Simulation summary

With r2SCAN+SOC, we obtain for free holes in CsNa2Be6(BO3)5 (C2, monoclinic) (remark: The holes are so heavy that they may hop rather than move in bands, which the calculation assumes) a max. power factor/τ (T = 300 K) of 5.0 ×10¹⁰ W/(m K² s), a max. power factor/τ (T = 600 K) of 5.4 ×10¹⁰ W/(m K² s) and a max. power factor/τ (T = 900 K) of 5.4 ×10¹⁰ W/(m K² s).